DFT results

## an interstitial O2 molecule in amorphous In-Ga oxide (In:Ga = 1:5), at a site beside a void where it rests at charge 0 as a triplet O2 molecule, with O bonded to no metal, and O bonded to no metal, Fermi level at the conduction band minimum, against O2 gas
DD-PBE0 results
remark: a learned potential made the glass; not checked against measurements, and a related check on crystals missed; without dispersion; one site in one model
formation energy of the defect in the 0 charge state: 1.21 eV
formation energy of the defect in the -2 charge state: -1.84 eV

## product adduct of the vapor-phase abstraction step Zn(C2H5)2 + O → Zn(CH3CH)(C2H5) + OH, multiplicity = 3
ωB97M-V//ωB97X-D3(BJ) results
remark: not checked against measurements
H_rel (298 K, separated reactants as zero): -197.1 kJ mol⁻¹

## arsenic vacancy near the interface between Al2O3 and Ga-terminated GaAs(001), 1.7 Å into the GaAs from interface 1, the upper cation-terminated (001) face of GaAs against Al2O3, at a site bonded to 4 Ga, Fermi level at the VBM of GaAs, against grey As
HSE06 results
remark: one site in one model; the defect moves or rebonds away from this site; includes a wider rearrangement of the stack; not checked against measurements
formation energy, charge state 0: 3.11 eV

## pristine W(110), ordered monolayer of the carboxylic acid C12H22O2 (R-COOH → RCOO* + ½ H2, R = undec-10-enyl)
rev-vdW-DF2 results
remark: not checked against measurements; a small difference, which magnifies errors; at one density or more, a carboxylate has bent over, and binds through its carbon too
reaction energy per additional molecule as coverage goes from 3.54 to 4.04 nm⁻² (negative if favourable): -2.1 eV
reaction energy per additional molecule as coverage goes from 4.04 to 4.72 nm⁻² (negative if favourable): -3.3 eV

## reaction HfCp2(NH)Cl2* → Hf(HCl)Cp2NCl* on Hf/N-terminated HfN(100)
optB88-vdW//rev-vdW-DF2 results
remark: this method puts whole depositions too far uphill
reaction energy relative to isolated adsorbed species, without coadsorbate interactions: 2.67 eV

## β-Si3N4(0001) surface terminated with 6.0 OH and 6.0 NH per nm², band of the O-H stretch of hydrogen-bonded OH bonded to Si (one mode per cell) at the reacting site after the step O-H* + HfCl4 → O-HfCl3* + HCl, A_cell = 1.5 nm²
HSE06-D3(BJ) results
remark: not checked against measurements; the product may have lower forms
surface-normal component of the infrared intensity per cell: 0.5 km/mol

## bond-breaking step CH3CH2I* → C2H5* + iodine adatom on rhodium (111) with a preadsorbed PF3 density of 3.0 nm⁻², lateral cell area: 1.01 nm²
harmonic transition-state theory on r2SCAN+rVV10//rev-vdW-DF2 results
remark: the same calculation in rev-vdW-DF2 missed its lab check on clean surfaces' barriers; any barrier to entering the layer is left out; the slab's lower magnetic state isn't used
log10 of the reactive sticking probability at 300 °C, assuming no blocking by the layer: 0.0

## rutile GeO2 (P42/mnm) with Nb on 6.25% of the Ge sites (2.2×10²¹ cm⁻³), periodic array of neutral dopants, at the undoped r2SCAN lattice, no spin-orbit coupling
LAK on r2SCAN geometries results
remark: not checked against measurements; one dopant per cell can't show mixed charge states
free carriers per dopant in the host bands: 0.00

## hexagonal BN, defect pair of an O dopant on a N site and a vacant B site, at the measured lattice, charge -1, spin 1/2, about C2v symmetry, nucleus: B with 3 N at 1.39 to 1.47 Å, 1.39 Å from the atom with the most spin, mean of 2 alike
HSE06 results
remark: in a test radical the isotropic part was over 25% off the all-electron value
isotropic ¹¹B hyperfine coupling constant: -8.40 MHz
b(¹¹B) (A∥ = a + 2b): 3.33 MHz

## extra Rh atom in OSG (SiCOH) in which one quarter of the bridges are CH2, q = +3, midgap Fermi level, mean over the most stable site in each supercell
PBEsol on r2SCAN geometries results
remark: not checked against measurements; the glass is a bond-switching model
solution energy with bulk rhodium as the reference state: 10.73 eV
dissolution energy with respect to a free Rh atom: 4.06 eV

## protolysis reaction IrCl(CO)3(g) + HN(CH3)2(g) → Ir(N(CH3)2)(CO)3(g) + HCl(g)
ωB97X-D3(BJ) results
newly formed Ir–N bond distance in product 1: 1.98 Å
Mayer bond index for the Ir-N bond formed in the first product: 0.78
Hirshfeld partial charge on the Ir atom of the first product: 0.05 e
newly formed H–Cl bond distance in product 2: 1.28 Å
MBO(H–Cl) for the new bond in the second product: 0.99

## Os [P63/mmc], Cr dissolved
optB86b-vdW on r2SCAN geometries results
remark: the same calculation in r2SCAN missed its lab check on differences between solutes
equilibrium Ea for diffusion via vacancies, from the ground-state site: 6.25 eV

## polar o-phase (Pca21) HfO2 (111) film with 6 layers of metal ions and vacuum on both sides, polar c axis, 1×2 cell, 2 OH⁻ on the P+ face and 2 H⁺ on the P− face, 2 La_Hf + 1 V_O per 90 Å² cell, La in the outermost cation layer of the P+ face
r2SCAN on r2SCAN+rVV10 geometries results
remark: not checked against measurements; sensitive to the arrangement of H
doping-induced change in the vacuum level difference (positive polar surface minus negative polar surface): -0.26 eV

## a-SiO2 with 4.1 OH/nm², etch step (*O)3Si(OH) + HF(g) + NH3(g) → (*O)3SiF + H2O(g) + NH3(g) (HF replacing OH, with NH3 as the proton's relay), Si site, starting Si-O bonds (Å): 1.60, 1.63, 1.64, 1.64, cell 1.45 nm²
HSE06-D3(BJ)//r2SCAN+rVV10 results
remark: not checked against measurements; a proton is already shared or passed in the adsorbed state; one patch of a glass that a learned potential made; one site of one small amorphous model; the surface is metastable, as it has a lower form
total co-adsorption energy of the two molecules in the initial state, negative for binding: -1.76 eV

## MoSi2 [I4/mmm], S_{i} diffusion, (001) in-plane, fastest direction overall, S2 gas at 1 bar, extrapolated from infinite dilution assuming no compound forms
r2SCAN+rVV10 + harmonic transition-state theory on rescaled r2SCAN geometries and vibrations results
remark: not checked against measurements
log₁₀[Φ/(atoms m⁻¹ s⁻¹)] at 100 °C: -75.6
log₁₀[Φ/(atoms m⁻¹ s⁻¹)] at 400 °C: -34.3
log₁₀[Φ/(atoms m⁻¹ s⁻¹)] at 800 °C: -15.0

## Ca- and Mo-codoped o-ZrO2 (Pca2₁), Ca at 6.25% and Mo at 6.25% of the cation sublattice, cell relaxed to zero stress, single Zr28Ca2Mo2O64 SQS, all units switched together via the tetragonal structure
r²SCAN results
remark: not checked against measurements; probably an upper bound
ferroelectric switching barrier: 14.3 meV per formula unit